Crystal  Symmetry  Method  Result
Cs3Rb2OsO6  C2/m, monoclinic  r²SCAN  average partial charge on cesium by Bader partitioning 0.83 e; average partial charge on rubidium by Bader partitioning 0.84 e; average partial charge on osmium by Bader partitioning 2.71 e; average partial charge on oxygen by Bader partitioning -1.15 e
C18H19NO2  P-1, triclinic  r2SCAN+rVV10  average partial charge on carbon by Bader partitioning 0.16 e; average partial charge on hydrogen by Bader partitioning 0.04 e; average partial charge on oxygen by Bader partitioning -1.20 e; average partial charge on nitrogen by Bader partitioning -1.26 e
BaSb2Te4  Cmcm, orthorhombic  r2SCAN+rVV10  average partial charge on barium by Bader partitioning 1.39 e; average partial charge on antimony by Bader partitioning 0.69 e; average partial charge on tellurium by Bader partitioning -0.70 e
RhPSe  P213  r²SCAN  average partial charge on rhodium by Bader partitioning 0.15 e; average partial charge on phosphorus by Bader partitioning 0.10 e; average partial charge on selenium by Bader partitioning -0.25 e
Rb2Hg2TeO6  C2/m  r²SCAN  average partial charge on rubidium by Bader partitioning 0.87 e; average partial charge on mercury by Bader partitioning 1.02 e; average partial charge on tellurium by Bader partitioning 3.31 e; average partial charge on oxygen by Bader partitioning -1.18 e
Cs2UOBr5  I4mm, tetragonal  r2SCAN+U  average partial charge on cesium by Bader partitioning 0.88 e; average partial charge on uranium by Bader partitioning 2.46 e; average partial charge on oxygen by Bader partitioning -0.97 e; average partial charge on bromine by Bader partitioning -0.65 e
Pb2Ti3O8  C2/m, monoclinic  r2SCAN+rVV10  average partial charge on lead by Bader partitioning 1.46 e; average partial charge on titanium by Bader partitioning 2.32 e; average partial charge on oxygen by Bader partitioning -1.23 e
Sc5Ga2Sn2  Cmce, orthorhombic  r²SCAN  average partial charge on scandium by Bader partitioning 1.47 e; average partial charge on gallium by Bader partitioning -1.88 e; average partial charge on tin by Bader partitioning -1.79 e
Na2Cu2B12O21  C2/c, monoclinic  r2SCAN+U  average partial charge on sodium by Bader partitioning 0.91 e; average partial charge on copper by Bader partitioning 1.30 e; average partial charge on boron by Bader partitioning 2.43 e; average partial charge on oxygen by Bader partitioning -1.60 e
Pt7Cu3  C2/m, monoclinic  r²SCAN  average partial charge on platinum by Bader partitioning -0.20 e; average partial charge on copper by Bader partitioning 0.46 e
Y3ScRu8  R3m  r²SCAN  average partial charge on yttrium by Bader partitioning 1.62 e; average partial charge on scandium by Bader partitioning 1.58 e; average partial charge on ruthenium by Bader partitioning -0.81 e
KCaIBr2  Cmcm  r2SCAN+rVV10  average partial charge on potassium by Bader partitioning 0.85 e; average partial charge on calcium by Bader partitioning 1.55 e; average partial charge on iodine by Bader partitioning -0.77 e; average partial charge on bromine by Bader partitioning -0.81 e